DFT results

## V₃Co₂NiSi₃ (P3m1)
PBE results
unit-cell edge length a: 3.824 Å
lattice constant c: 9.642 Å
density ρ: 5.624 g/cm^3
average nearest-neighbor distance: 2.336 Å

## MgZrBi₂ (R3̄m), +1% strain along [0001], no Poisson relaxation
LDA results
average DOS within approximately ±0.2 eV of the Fermi level: 0.461 states/eV per atom
mean carrier speed at the Fermi energy: 4.714 10⁵ m/s